First-principles data

[DFT-HSE06] trigonal CuLuS2 [P3m1]: mass density = 6.313 g/cm3, nearest-neighbor distance averaged over all atoms = 2.404 Å, unit-cell edge length a = 3.869 Å, c lattice constant = 6.139 Å, ⟨d⟩ from the Lu site to its 6 NNs = 2.692 Å